{"formula": "Ti3O (titanium oxide)", "sg": "Immm, no. 71", "xc": "r2SCAN meta-GGA", "magnetic moment [μB per atom]": 0.00}
{"formula": "Cl1 F5", "sg": "P4/n, no. 85", "xc": "r2SCAN meta-GGA", "magnetic moment [μB per atom]": 0.00}